Simulation summary

crystal & space group & system & theory & remark & surface energy σ [J/m2] \\
\hline
rhombohedral Ni₃PdCo & R3m & (11-20) surface plane, 6.3 Å film & DFT-PBEsol & - & 2.31 \\
Ge5S2Se2Te & R3m & (11-20) surface, 7.8 Å film & PET-OMat-S (machine-learned potential) & - & 0.17 \\
hexagonal LuFrS₂ & P6₃/mmc & (11-20) surface plane, 9.9 Å film & r2SCAN+SOC & doubtful: it includes the strain energy of another functional's geometry & 0.54 \\
hexagonal GaIrV & P-62m & (10-10) surface plane, 12.4 Å film & DFT-PBEsol & - & 2.61 \\
tetragonal Fe₄TaHf₃ & P4/mmm & (110) surface plane, 10.9 Å film & DFT-PBEsol & - & 2.42 \\
tetragonal BiCuBaAs & P4/nmm & (100) surface plane, 8.7 Å film & DFT-PBEsol & - & 0.52 \\
ZrCoSi & P21/m & (010) surface, 3.8 Å film & MACE-MPA-0 (machine-learned potential) & - & 2.16 \\
CoPtPdNi & I-4m2 & (100) surface, 3.8 Å film & BLYP & doubtful: it includes the strain energy of another functional's geometry & 1.18 \\
hexagonal AuPd₂Sc₃Mg₃ & P-62m & (10-10) surface plane, 18.7 Å film & r2SCAN+SOC & doubtful: it includes the strain energy of another functional's geometry & 1.25 \\
rhombohedral LuNaO₂ & R-3m & (10-10) surface plane, 5.7 Å film & DFT-PBEsol & - & 1.98 \\
hexagonal SnRh & P6₃/mmc & (11-20) surface plane, 7.8 Å film & PET-OMAD-S (machine-learned potential) & - & 1.43 \\
orthorhombic Cs₂Sb & Pnma & (010) surface plane, 9.5 Å film & DFT-r2SCAN & - & 0.26 \\
trigonal Li₂TeF₆ & P-31m & (11-20) surface plane, 10.1 Å film & DFT-HSE06 & doubtful: it includes the strain energy of another functional's geometry & -0.01 \\
orthorhombic Y₃Si & Pnma & (010) surface plane, 9.0 Å film & DFT-HSE06 & doubtful: it includes the strain energy of another functional's geometry & 1.14 \\
triclinic Ga₂Rh₄Mg₅ & P-1 & (001) surface plane, 14.9 Å film & DFT-PBEsol & - & 1.73 \\
BaSrSeTe & R3m & (11-20) surface, 4.6 Å film & DFT-r2SCAN & - & 0.52 \\
tetragonal Zn₃Sr₂As₂O₂ & I4/mmm & (100) surface plane, 6.1 Å film & DFT-r2SCAN & - & 1.00 \\
tetragonal Co₂ScBSi & I4mm & (100) surface plane, 5.4 Å film & DFT-PBEsol & - & 2.75 \\
cubic NiGe₂ (nickel digermanide) & Fm-3m & (111) surface plane, 13.1 Å film & DFT-PBEsol & - & 0.92 \\
orthorhombic Sn₂GaAu₂ & Cmc2₁ & (010) surface plane, 13.0 Å film & DFT-PBEsol & - & 0.56 \\
trigonal Cd₃MgS₃Se & P3m1 & (11-20) surface plane, 4.1 Å film & r2SCAN+SOC & doubtful: it includes the strain energy of another functional's geometry & 0.39 \\
rhombohedral Pt₆Y₂Si & R-3m & (0001) surface plane, 17.3 Å film & DFT-r2SCAN & - & 0.99 \\
Re3Ru & Imm2 & (100) surface, 6.8 Å film & DFT-r2SCAN & - & 3.50 \\
trigonal Cu₃Ni₄Co & P3m1 & (11-20) surface plane, 6.2 Å film & EAM (force field) & - & 1.91 \\